DFT results

We ran GGA-PBEsol on SnSi2 (P-3m1) and found that its formation enthalpy is 0.2 eV atom⁻¹.
We ran SevenNet-l3i5 (machine-learned potential) on Nb<sub>4</sub>AlTe<sub>8</sub> (#216) and found that its formation enthalpy is -0.5 eV atom⁻¹.
When ScMnCo (Imma) is calculated with BLYP (remark: not the ground state; doubtful: it includes the strain energy of another functional's geometry), the formation enthalpy is -0.3 eV atom⁻¹.
When NaCrNbS<sub>4</sub> (#10) is calculated with GGA-PBEsol (remark: doubtful: it includes the strain energy of another functional's geometry), the formation enthalpy is -1.0 eV atom⁻¹.
We ran GGA-PBE on δ-NbN and found that its formation enthalpy is -1.0 eV atom⁻¹. Experimentally, NbN (hexagonal) has a formation enthalpy of -55.9 kcal/mol (298 K).
When FeCoPd<sub>2</sub> (#225) is calculated with PET-OMat-S (machine-learned potential), the formation enthalpy is 0.1 eV atom⁻¹.
When Sc5Ga2N7 (C2/m) is calculated with DFT-LDA (remark: doubtful: it includes the strain energy of another functional's geometry), the formation enthalpy is -1.7 eV atom⁻¹.
We ran rVV10 on Al<sub>2</sub>B<sub>2</sub>N<sub>3</sub>As (#25) and found that its formation enthalpy is -0.5 eV atom⁻¹.
When GeBiSbTe4 (C2/m) is calculated with GGA-PBEsol, the formation enthalpy is 0.0 eV atom⁻¹.
We ran PET-OMat-S (machine-learned potential) on Be3CdS3Se (R3m) and found that its formation enthalpy is -0.8 eV atom⁻¹.
When Pt2Ir2GeSi3 (Pm) is calculated with LAK (remark: doubtful: it includes the strain energy of another functional's geometry), the formation enthalpy is -0.6 eV atom⁻¹.
When Sn<sub>6</sub>SSe<sub>3</sub>Te<sub>2</sub> (#156) is calculated with MACE-MPA-0 (machine-learned potential), the formation enthalpy is -0.4 eV atom⁻¹.